{"formula": "Ge₂O₈SiSn", "sg": "Cmmm, #65", "xc": "DFT (PBE)", "electron effective mass m* [m0]": 0.21}